Computed values

| Crystal | Functional | Remark | ω_LO(Γ) [cm^-1] |
|---|---|---|---|
| spinel Co₂O₄Zn | revPBE | the highest of several | 614 |